Calculated properties

FeB-type titanium monosilicide (001) surface (Pnma), 4.9 Å slab | rev-vdW-DF2 (remark: doubtful: it includes the strain energy of another functional's geometry) | surface energy γ: 2.63 J m-2
trigonal ZnSiSb2 (11-20) surface (P3m1), 6.5 Å slab | DFT-PBE | surface energy γ: 0.27 J m-2
alpha-elemental chromium (110) surface, 22.1 Å slab | RPBE (remark: doubtful) | surface energy γ: 3.18 J m-2 [experiment: Cr (Im-3m): mean surface energy 2.3 J/m² (solid at melting point)]
Ga3PAs2 (Imm2), (100) surface, 4.0 Å film | PET-MAD-S 1.6 (machine-learned potential) | surface energy γ: 0.60 J m-2
trigonal ScGaN2 (11-20) surface (P3m1), 6.8 Å slab | MACE-MPA-0+D3(BJ) (machine-learned potential) | surface energy γ: 1.63 J m-2
orthorhombic Ti3CoPd2Ge3 (010) surface (Amm2), 17.2 Å slab | WC (remark: doubtful: it includes the strain energy of another functional's geometry) | surface energy γ: 2.21 J m-2
orthorhombic GeSiO4 (010) surface (Cmmm), 12.3 Å slab | DFT-r2SCAN (remark: doubtful: it includes the strain energy of another functional's geometry) | surface energy γ: 1.27 J m-2
VCo2Sn (Fm-3m), (110) surface, 4.3 Å film | PW91 | surface energy γ: 1.26 J m-2
monoclinic Nb2As3P (100) surface (C2/m), 4.6 Å slab | DFT-PBE | surface energy γ: 0.86 J m-2
rock-salt lead monosulfide (110) surface, 6.3 Å slab | DFT (LDA) | surface energy γ: 0.75 J m-2
Ag3O4 (P21/c), (010) surface, 9.2 Å film | DFT (LDA) (remark: doubtful: it includes the strain energy of another functional's geometry) | surface energy γ: 1.31 J m-2
L10 NiFe (P4/mmm), (101) surface, 12.3 Å film | EAM (force field) | surface energy γ: 1.54 J m-2